| compound | space group | system | functional | remark | result |
|---|---|---|---|---|---|
| tetragonal Ti2N | P42/mnm, no. 136 | Cu hopping between interstitial positions | r2SCAN | - | magnetic moment of Cu in the lowest-energy state 0.0 μB; defect-induced volume change upon relaxation, lowest-energy state 10.1 Å³; nearest copper-titanium separation in the lowest-energy state 2.25 Å; nearest copper-nitrogen separation in the lowest-energy state 2.64 Å |
| hexagonal V2AlC | P63/mmc, no. 194 | interstitial Cu atom (Cu(i)) | r2SCAN | - | magnetic moment on the Cu atom 0.0 μB; Ω_rel 11.4 Å³; d_min(Cu-Al) 2.14 Å; d_min(Cu-V) 2.69 Å |
| interstitial Cu in amorphous Zr61Ni39 | - | initial guess: largest voids, structure relaxed, mean across sites | r2SCAN | a learned potential made the glass | magnetic moment of Cu at rest (not at a saddle point) 0.0 μB; relaxed NN distance around Cu 2.49 Å |
| hexagonal Ti | P63/mmc, no. 194 | Cu diffusion via vacancies, Ti-site substitutional–vacancy pair, vacancy also on the Ti site | r2SCAN | - | magnetic moment of Cu in the lowest-energy state 0.01 μB; defect-induced volume change upon relaxation, lowest-energy state -12.0 Å³; nearest copper-titanium separation in the lowest-energy state 2.80 Å |